LAK predicts that Li2MgI4 in No. 65 has a ΔH_f of -1.4 eV atom⁻¹.

PET-OMat-S (machine-learned potential) predicts that MoPt2S6 in No. 12 (remark: doubtful: it includes the strain energy of another functional's geometry) has a ΔH_f of -0.3 eV atom⁻¹.

MACE-MPA-0 (machine-learned potential) predicts that Mo2RhAl in No. 123 has a ΔH_f of -0.2 eV atom⁻¹.

r2SCAN+SOC predicts that ordered HfCuGe0.5Si0.5Sb in No. 115 has a ΔH_f of -0.3 eV atom⁻¹.

RPA@r2SCAN predicts that PbCa3O4 in No. 221 has a ΔH_f of -2.6 eV atom⁻¹.

r2SCAN+rVV10 gives Ca3Ag2Sn2As4 in No. 164 a ΔH_f of -0.7 eV atom⁻¹.

r²SCAN predicts that ordered Ba0.5Ca0.5AgAs in No. 164 has a ΔH_f of -0.9 eV atom⁻¹.

SOGGA predicts that CaNiGe2 in No. 63 has a ΔH_f of -0.6 eV atom⁻¹.

LDA predicts that V3Pt in No. 221 has a ΔH_f of -0.2 eV atom⁻¹.

r2SCAN-L gives V5Ru3 in No. 123 a ΔH_f of -0.3 eV atom⁻¹.

GGA-PBEsol gives LaOH in No. 166 a ΔH_f of -2.3 eV atom⁻¹.

HSE predicts that Bi2MoO6 in I-42m (remark: doubtful: it includes the strain energy of another functional's geometry) has a ΔH_f of -1.5 eV atom⁻¹.

HSE gives NiRuGe2 in P21/m a ΔH_f of -0.2 eV atom⁻¹.

PET-OMat-S (machine-learned potential) gives MnCo4Ga3 in No. 123 a ΔH_f of -0.2 eV atom⁻¹.

r²SCAN gives Pb2Te3 in No. 15 (remark: doubtful: it includes the strain energy of another functional's geometry) a ΔH_f of -0.3 eV atom⁻¹.

LDA predicts that MgHgZnSe3 in No. 44 has a ΔH_f of -0.7 eV atom⁻¹.

r²SCAN predicts that YRu2GeP in I4mm has a ΔH_f of -1.0 eV atom⁻¹.

PET-OMAD-S (machine-learned potential) gives ordered TiAl1.5In0.5N3 in No. 1 a ΔH_f of -1.1 eV atom⁻¹.

HSE gives Pt3Cu5 in P4mm (remark: doubtful: it includes the strain energy of another functional's geometry) a ΔH_f of -0.1 eV atom⁻¹.

r²SCAN gives ordered Ga0.5In0.5P0.5As0.5 in No. 119 a ΔH_f of -0.4 eV atom⁻¹.

rVV10 predicts that C4O2Se4 in No. 14 has a ΔH_f of 0.0 eV atom⁻¹.

GGA-PBEsol gives TiMnCo2 in No. 123 a ΔH_f of -0.3 eV atom⁻¹.

LDA gives Cs3PSeS2 in No. 8 (Cm chemical order, 33% hetero-pairs) (remark: doubtful: it includes the strain energy of another functional's geometry) a ΔH_f of -1.0 eV atom⁻¹.

r²SCAN predicts that In3AlAs2Sb2 in P3m1 has a ΔH_f of -0.3 eV atom⁻¹.

SCAN+rVV10 predicts that A15 Mo3Ir (remark: doubtful: it includes the strain energy of another functional's geometry) has a ΔH_f of -0.2 eV atom⁻¹.

PET-MAD-S 1.6+D3(BJ) (machine-learned potential) predicts that Zn6SSe2Te3 in No. 39 has a ΔH_f of -0.7 eV atom⁻¹.

GGA-PBEsol gives Zr3Si4C7 in No. 160 a ΔH_f of 0.0 eV atom⁻¹.

SevenNet-l3i5 (machine-learned potential) gives Ir2As3N in No. 4 (remark: doubtful: it relaxed to a cell whose proportions differ from the given one's by over 8%) a ΔH_f of 0.0 eV atom⁻¹.

r²SCAN gives Zr2Ti2B3 in No. 12 a ΔH_f of -0.4 eV atom⁻¹.

r²SCAN predicts that ordered Zr0.5Ti0.5TaN2 in No. 25 has a ΔH_f of -1.6 eV atom⁻¹.

r²SCAN gives CaMg2Ir in Cmcm a ΔH_f of -0.4 eV atom⁻¹.

rVV10 gives ordered SnSe1.25S0.75 in No. 6 a ΔH_f of -0.4 eV atom⁻¹.